Simulation summary

- SiSiSi adsorbed on the Mo(321) surface: optB88-vdW//rev-vdW-DF2 (remark: the same calculation in rev-vdW-DF2 missed its lab check; an adsorbate's atoms are at most weakly bonded to each other) formation energy relative to SiH4(g) and H2(g) -4.58 eV
- HBr adsorbed on fluorinated β-Ga2O3(010), with 2.9 terminal F and 8.7 bridging F per nm², coverage 0.73 per nm², reacted: split into Br (on Ga) and H (on F), 1 Br-H bond opened: r2SCAN+rVV10 (remark: not checked against measurements; the surface is metastable, as it has a lower form; other products may be lower) ΔE_ads, reactive, from the gas phase (exothermic < 0) -1.06 eV
- Al(CH2CHCH2)(C2H5)2(a) → Al(C2H5)2(a) + CH2CHCH2(a), RhAl(110), Al/Rh termination: rev-vdW-DF2 (remark: this method missed its lab check) activation barrier relative to the adsorbed reactant 0.23 eV, E_TS relative to the gas-phase reactant -2.13 eV
- wurtzite AlN with Be on 25% of the cation sites and Si on 25% of the cation sites, stress-free, one quasi-random Al24Be12Si12N48 cell: r2SCAN+rVV10 (remark: this method missed its lab check) kt2 (electromechanical coupling) 3.1 %
- additional ruthenium atom in the amorphous Hf2Si2O5N2 matrix, net charge 0, mean of per-cell minimum-energy sites: r2SCAN meta-GGA (remark: not checked against measurements; a learned potential made the glass) dissolution energy relative to bulk Ru 2.74 eV, E_sol vs. isolated Ru atom -3.53 eV
- the gas-phase dissociative ionization e⁻ + SnCl2(OH) → SnCl2⁺ + OH + 2 e⁻: r2SCAN-D4//ωB97X-D3(BJ) (remark: not checked against measurements) 0 K thermochemical threshold energy 11.76 eV
- c-[CH(SiI)CHCHCHCH] adsorbed on MnP-structured RhSi(011) with Si termination (axis order b < a < c): rev-vdW-DF2 (remark: this method missed its lab check) energy of formation from HI(g), SiH4(g), CH4(g) and H2(g) 2.66 eV
- amorphous InGaZnO4, O atom (bonded to 1 Ga and 2 Zn; to 1 In, 1 Ga and 1 Zn without the defect; 2.18 Å from the defect) at an O vacancy (charge +2; the missing O was bonded to 1 In, 1 Ga and 1 Zn; nearest metals Zn at 2.3 Å, In at 2.6 Å, Ga at 2.7 Å, Zn at 3.2 Å and In at 3.4 Å): r2SCAN meta-GGA (remark: such values missed their lab check; a learned potential made the glass) ¹⁷O NMR quadrupolar coupling parameter C_Q 4.57 MHz, η_Q 0.61
- interstitial O in amorphous In-Ga-Zn oxide (In:Ga:Zn = 2:1:2), at a site where it rests at charge 0 as a peroxide ion, with O bonded to Zn at 2.10 Å, In at 2.20 Å, In at 2.21 Å, and O bonded to In at 2.28 Å, In at 2.41 Å, In at 2.51 Å: HISS (remark: a learned potential made the glass; not checked against measurements, and a related check on crystals missed; a single hole may be bound too weakly; one site in one model) (0/-) level's depth below the conduction band minimum 0.45 eV, (-/2-) level's depth below the conduction band minimum 2.09 eV, (0/-) level relative to the valence band maximum 2.85 eV, (-/2-) level relative to the valence band maximum 1.21 eV
- vacancy of Pb paired with a vacancy of O at the 180° domain wall on (100) in tetragonal PbTiO3, a and b fixed to the SrTiO3 lattice, charge state 0, defect pair at (0, 0, 0) and (-0.5, -0.5, 0) in the nonpolar parent cell, wall area 65 Å² per pair, wall kept planar during motion: LDA on r2SCAN+rVV10 geometries (remark: not checked against measurements; the defect partly reverses its neighbours; may not be converged with the cell's length) barrier to the wall stepping through the defect in the more favourable direction 0.122 eV, energy barrier for the domain wall to step through the defect in the harder direction 0.233 eV, ΔE_barrier for the DW to pass the defect, overall, easier direction 0.806 eV, overall migration barrier of the domain wall past the defect in the harder direction 0.808 eV
- subsurface interstitial B under the Rh(111) surface, 1.8 B atoms/nm², most stable site 2.15 to 4.3 Å deep: rev-vdW-DF2 lowest of the three vibrational frequencies of B (host atoms fixed) 625 cm-1, ν_mid(B) (middle of 3 modes, fixed host) 627 cm-1, highest of the three vibrational frequencies of B (host atoms fixed) 640 cm-1
- aqueous Si(OH)3-NHSi(CH3)3 + OH⁻ reaction (Si–N cleavage, SiCN cluster model), 3 additional explicit water molecules, 1 M etchant, associative mechanism: ωB97M-V/C-PCM//B3LYP-D4 (remark: this method missed its lab check; ωB97M-V's Si-N barriers are far below those from measured etch rates) activation free energy at 25 °C (largest rise from the reactants or any earlier minimum) 55.7 kJ mol⁻¹, common logarithm of the transition-state theory (TST) rate per bond per second in 1 molar etchant at 25 °C 3.0
- (101) surface of α-cristobalite SiO2 with 4.9 Q³ silanols/nm², band of the bend of OH bonded to Hf and Si (mixed with the bend of OH bonded to Si; motion of the slab's own bonds; 2 modes per cell) at the reacting site before the step Hf-O-H* + SiH3(NiPr2) → Hf-O-SiH3* + HNiPr2 (earlier: HfCl4 binds at O-H and loses Cl as HCl, then H2O replaces the grafted group's Cl with OH, releasing HCl (three times)), A_cell = 1.6 nm²: rev-vdW-DF2 (remark: such values missed their lab check in r2SCAN+rVV10) mean harmonic wavenumber weighted by IR intensity 981 cm-1
- gaseous WOCl3⁻, triplet, anion of: trichlorooxotungsten: PBE0-D3(BJ)//ωB97X-D3(BJ) (remark: the singlet is spin-contaminated, so the true gap is probably about twice this) ΔE(triplet → singlet) excluding zero-point energy 0.27 eV
- Al at the (11-23)[1-100] symmetric tilt grain boundary in hcp Ru, 1.21 solute atoms per nm²: r2SCAN meta-GGA (remark: this method missed its lab check) lowest segregation energy E_seg,min with respect to the most stable solute site in bulk Ru (negative if bound) -0.79 eV
- In-Ga-Zn oxide (amorphous, 3:1:2 metal atomic ratio), Ga atom (bonded to 4 O at 1.82 to 1.87 Å) (the lower in coupling of 2 such), no defects, quench #5: HSE06 on r2SCAN geometries (remark: such values missed their lab check; a learned potential made the glass) ⁷¹Ga quadrupole coupling C_Q (eQV_zz/h) -9.9 MHz